Computed values

monoclinic YSc2In3N6 (yttrium scandium indium nitride) (space group #12), +1% biaxial strain parallel to (010) by PW91 (remark: doubtful) → mean electron effective mass 0.21 electron masses
InGa2N3 (space group Cm) by DFT-PBEsol → mean electron effective mass 0.09 electron masses
rhombohedral ScGa2AlO6 (scandium gallium aluminum oxide) (space group #146), +1.2% shear deformation between [11-20] and [1-100] by DFT-PBE → mean electron effective mass 0.36 electron masses
rhombohedral In3ScO6 (indium scandium oxide) (space group #146), at the lattice parameters of In3GaO6 by DFT-PBE → mean electron effective mass 0.27 electron masses